| Compound | Space group | Functional | Remark | Heat of formation [eV/atom] |
|---|---|---|---|---|
| TiZrCaBaO6 | P4mm | SevenNet-0 (machine-learned potential) | - | -3.15 |
| CH3GeNO | Pnma | SevenNet-l3i5+D3(BJ) (machine-learned potential) | - | -0.18 |
| Al3FePt2Hf3 | P-62m | optB88-vdW | - | -0.85 |
| HfZrCo2B6 | C2/m | r2SCAN+rVV10 | doubtful: it includes the strain energy of another functional's geometry | -0.67 |
| NbTlO4 | P2/c | vdW-DF2 | doubtful: it includes the strain energy of another functional's geometry | -2.07 |
| TlAg4Sc5 | P4/mmm | HSE | - | -0.31 |
| Hf4S2Se5Te | P3m1 | rev-vdW-DF2 | - | -1.37 |
| AlGa2As3 | C222 | r²SCAN | - | -0.51 |